Ba4FeRuO8 (space group #65), (010) surface, top layer Ba2O2, then FeRuO4, from the bulk band edges
functional: r2SCAN+U
ionization energy: 3.13 eV

AgGaGeSe4 (space group #82), (001) surface, top layer Ge, then 2 Se, from the bulk band edges
functional: r2SCAN+rVV10
ionization energy: 5.71 eV